DFT results

Formula; Space group; Case; Functional; P's donor level below the conduction-band bottom [eV]; Defect's acceptor level, above the valence-band top [eV]; Defect's deepest level, from the nearer band edge [eV]
BaGe2; Pnma; P on Ge's site; r²SCAN, against HSE06's band edges; 0.05; 0.94; 0.05